An O atom (bonded to 4 In; 3.70 Å from the defect) at an O vacancy (charge 0; the missing O was bonded to 3 In; nearest metals In at 1.8 Å, In at 1.8 Å, In at 2.5 Å, In at 3.4 Å and In at 3.7 Å) in a-In₂O₃ was studied in r²SCAN (remark: not checked against measurements; a learned potential made the glass; with the core hole its sign may differ), where its initial-state O 1s binding-energy shift (relative to its element's mean in the defect-free film) equals 0.66 eV and its initial-state O 1s binding-energy shift (relative to the same atom without the defect) equals 0.09 eV.
Within r²SCAN, an O atom (bonded to 1 In and 2 Ga; 3.11 Å from the defect) at interstitial H (charge +1; as a hydroxyl; nearest metals Ga at 2.4 Å, Ga at 2.4 Å, Ga at 2.7 Å, Ga at 2.8 Å and Ga at 3.0 Å) in amorphous oxide of In and Ga in the atomic ratio 1:2 (remark: not checked against measurements; a learned potential made the glass; includes a lasting rearrangement of the glass; without the cell's charged background, about 0.2 eV higher per unit of positive charge; with the core hole its sign may differ) is found to have an initial-state O 1s binding-energy shift (relative to its element's mean in the defect-free film) of -0.06 eV and an initial-state O 1s binding-energy shift (relative to the same atom without the defect) of 0.15 eV.
An O atom (bonded to 2 Ga and 2 Zn; 2.69 Å from the defect) at interstitial H (charge +1; as a hydroxyl; nearest metals Zn at 2.2 Å, Zn at 2.4 Å, Zn at 2.4 Å, Ga at 2.6 Å and Zn at 2.8 Å) in amorphous In-Ga-Zn-O (In:Ga:Zn = 1:3:6) was studied in r²SCAN (remark: not checked against measurements; a learned potential made the glass; includes a lasting rearrangement of the glass; without the cell's charged background, about 0.2 eV higher per unit of positive charge; with the core hole its sign may differ), where its initial-state O 1s binding-energy shift (relative to its element's mean in the defect-free film) equals 0.33 eV and its initial-state O 1s binding-energy shift (relative to the same atom without the defect) equals -0.16 eV.
Within r²SCAN, an O atom (bonded to 1 In and 2 Ga; to 2 In and 2 Ga without the defect; 3.94 Å from the defect) at an O vacancy holding one H (charge -1; as H on metal; the missing O was bonded to 2 In, 1 Ga and 1 Zn; nearest metals Zn at 1.9 Å, Ga at 2.0 Å, In at 2.6 Å, In at 2.8 Å and Ga at 3.2 Å) in amorphous InGaZnO4 of low density (5.53 g/cm³) (remark: not checked against measurements; a learned potential made the glass; metals trap two of the electrons, and in HSE06 such forms are almost never as stable as charge +1; without the cell's charged background, about 0.2 eV higher per unit of positive charge; with the core hole its sign may differ) is found to have an initial-state O 1s binding-energy shift (relative to its element's mean in the defect-free film) of -0.05 eV and an initial-state O 1s binding-energy shift (relative to the same atom without the defect) of -0.11 eV.